compound, space group, theory, total magnetic moment per atom [μB/atom]
Sr2CaCd2As2Se2, R-3m, r2SCAN+rVV10, 0.00
Be1 O9 Si4, Cc, HSE06, 0.00
PbSiC2, R3m, r2SCAN, 0.00
Ca3 Li8 N12 Si4 Sr3, P2, r2SCAN, 0.00
CaPbN, P4/nmm, r2SCAN+rVV10, 0.00
Co4 Ge3 Mg3 Sn1 Zn1, P4/nmm, r2SCAN, 0.00
PbBr2 (lead bromide), P-3m1, r2SCAN+rVV10, 0.00
Al4 Cu1 Na2 Pt1 Si2, I4/mmm, r2SCAN, 0.00